vdW-DF2 run on O₃ on Ru(0001)-(1×1)-H with H in fcc hollow sites, coverage 0.99 per nm², intact (remark: at best metastable, as a reacted form is lower in r2SCAN+rVV10; a bond of the surface opens) finished: shortest bond from adsorbate O to surface Ru = 2.07 Å